r²SCAN predicts that Al2SeSH2 (P1) (remark: doubtful) has a hole mass (harmonic mean over directions) of 2.613 m_e.